Q: What does r2SCAN give for three-coordinated Ge defect (2 × Ge, 1 × O neighbors) near the interface of Ge(001) with Al2O3 (0.3 Å into the Ge from interface 2, the lower (001) face of Ge against Al2O3, total charge 0, reaction: Ge• + HF → Ge-F + H) (remark: one path at one site in one model; the released atom ends up bonded, not free; a doubtful saddle; no saddle lies above both ends; not checked against measurements)?
A: The energy of the transition state relative to the neutral dangling bond alone and HF in the gas is -0.01 eV.

Task: estimate the HISS result for a Si dangling bond (backed by two Ge and one Si) near the interface of HfO2/SiO2 on Si0.75Ge0.25(001) strained to Si (0.6 Å into the Si0.75Ge0.25 from interface 4, the lower (001) face of Si0.75Ge0.25 against SiO2, total charge 0, reaction: Si• + HF → Si-F + H) (remark: one path at one site in one model; a route with other bond changes is lower; the released atom ends up bonded, not free; not checked against measurements).
Answer: energy of the transition state relative to the neutral dangling bond alone and HF in the gas 1.79 eV

Task: estimate the r2SCAN result for a Ga DB backed by three N atoms near the Al0.25Ga0.75N(0001)/Al2O3 interface (0.9 Å into the Al0.25Ga0.75N from interface 1, the Ga face, (0001), of Al0.25Ga0.75N against Al2O3, total charge 0, reaction: Ga• + HF → Ga-F + H) (remark: one path at one site in one model; the released atom ends up bonded, not free; not checked against measurements).
Answer: energy of the transition state relative to the neutral dangling bond alone and HF in the gas 1.02 eV, energy of the final state relative to the neutral dangling bond alone and HF in the gas 0.39 eV and reaction energy from separated reactants to separated products 0.35 eV

Q: What does r2SCAN give for a Si dangling bond (backed by three Si, a centre of the Pb family) near the interface of Si4O5N2 layer on Si(001) (0.9 Å into the Si from interface 1, total charge 0, reaction: Si• + HF → Si-F + H) (remark: one path at one site in one model; a route with other bond changes is lower; the released atom ends up bonded, not free; not checked against measurements)?
A: The energy of the transition state relative to the neutral dangling bond alone and HF in the gas is 1.13 eV.

Q: What does r2SCAN+rVV10 give for three-coordinated Si defect (2 × Si, 1 × O neighbors) near the interface of Si(001) with HfO2 (0.4 Å into the Si from interface 1, the upper (001) face of Si against HfO2, total charge 0, reaction: Si• + HF → Si-F + H) (remark: one path at one site in one model; the released atom ends up bonded, not free; an end point may not be fully relaxed; more than one step, with one saddle converged; not checked against measurements)?
A: The energy of the transition state relative to the neutral dangling bond alone and HF in the gas is 0.00 eV.

Task: estimate the r2SCAN+rVV10 result for an unsaturated bond on a Si atom bonded to three N atoms, close to the interface of Si3N4 on the polar faces of GaN (5.1 Å into the amorphous Si3N4 from interface 2, the N face, (000-1), of GaN against Si3N4, total charge 0, reaction: Si• + HF → Si-F + H) (remark: one path at one site in one model; a higher saddle may be missing; more than one step, with one saddle converged; not checked against measurements).
Answer: energy of the transition state relative to the neutral dangling bond alone and HF in the gas -0.35 eV

Q: What does r2SCAN give for a trivalent silicon defect bonded to three Si atoms near the interface of HfO2/SiO2 on Si(001) (0.6 Å into the Si from interface 4, the lower (001) face of Si against SiO2, total charge 0, reaction: Si• + HF → Si-F + H) (remark: one path at one site in one model; the released atom ends up bonded, not free; not checked against measurements)?
A: The energy of the transition state relative to the neutral dangling bond alone and HF in the gas is 1.10 eV, the energy of the final state relative to the neutral dangling bond alone and HF in the gas is -0.26 eV and the reaction energy from separated reactants to separated products is 0.51 eV.

Task: estimate the r2SCAN+rVV10 result for a Si dangling bond with mixed back-bonding (two O, one Si) near SiO2-covered Si(110) (1.4 Å into the amorphous SiO2 from interface 1, total charge 0, reaction: Si• + HF → Si-F + H) (remark: one path at one site in one model; the released atom ends up bonded, not free; more than one step, with one saddle converged; not checked against measurements).
Answer: energy of the transition state relative to the neutral dangling bond alone and HF in the gas -0.15 eV

Q: What does LC-ωPBE give for a Si dangling bond (backed by three C) near the interface of Al2O3 on 4H-SiC(0001) (0.8 Å into the 4H-SiC from interface 1, the Si face, (0001), of 4H-SiC against Al2O3, total charge 0, reaction: Si• + HF → Si-F + H) (remark: one path at one site in one model; a route with other bond changes is lower; not checked against measurements)?
A: The energy of the transition state relative to the neutral dangling bond alone and HF in the gas is 0.75 eV.

Task: estimate the HISS result for a dangling bond on an In atom bonded to two As and one O, close to the interface of In-terminated InAs(001) with HfO2 (0.3 Å into the InAs from interface 1, the upper cation-terminated (001) face of InAs against HfO2, total charge 0, reaction: In• + HF → In-F + H) (remark: one path at one site in one model; the released atom ends up bonded, not free; not checked against measurements).
Answer: energy of the transition state relative to the neutral dangling bond alone and HF in the gas 0.46 eV, energy of the final state relative to the neutral dangling bond alone and HF in the gas -0.48 eV and reaction energy from separated reactants to separated products 0.86 eV

Task: estimate the r2SCAN result for an As dangling bond (backed by two Ga) near the interface of Al2O3 on As-terminated GaAs(001) (0.7 Å into the GaAs from interface 1, the upper As-terminated (001) face of GaAs against Al2O3, total charge 0, reaction: among the atoms of As• + HF, a step that breaks As-As, O-Al and F-H and forms As-H, As-As and Al-F) (remark: one path at one site in one model; a more direct path may be much lower; may include a change elsewhere in the stack; not checked against measurements).
Answer: energy of the transition state relative to the neutral dangling bond alone and HF in the gas 0.02 eV

Task: estimate the r2SCAN result for an unsaturated bond on a Ga atom bonded to three N atoms, close to the interface of SiO2 on the polar faces of GaN (0.7 Å into the GaN from interface 1, the Ga face, (0001), of GaN against SiO2, total charge 0, reaction: among the atoms of Ga• + HF, a step that breaks Ga-O, Ga-F, Ga-O and O-H and forms Ga-F and H-H) (remark: one path at one site in one model; a more direct path may be much lower; may include a change elsewhere in the stack; more than one step, with one saddle converged; not checked against measurements).
Answer: energy of the transition state relative to the neutral dangling bond alone and HF in the gas 0.00 eV

Task: estimate the LC-ωPBE result for a Ge dangling bond bonded to two O atoms and one Ge atom near the interface between GeO2 and Ge(001) in model 2 (1.1 Å into the amorphous GeO2 from interface 1, total charge 0, reaction: Ge• + HF → Ge-F + H) (remark: one path at one site in one model; a route with other bond changes is lower; an end point may not be fully relaxed; more than one step, with one saddle converged; not checked against measurements).
Answer: energy of the transition state relative to the neutral dangling bond alone and HF in the gas 1.90 eV

Task: estimate the HISS result for a silicon dangling bond back-bonded to three silicon atoms near the interface of Al2O3 with Si(001) (0.5 Å into the Si from interface 2, the lower (001) face of Si against Al2O3, total charge 0, reaction: Si• + HF → Si-F + H) (remark: one path at one site in one model; the released atom ends up bonded, not free; an end point may not be fully relaxed; more than one step, with one saddle converged; not checked against measurements).
Answer: energy of the transition state relative to the neutral dangling bond alone and HF in the gas 0.35 eV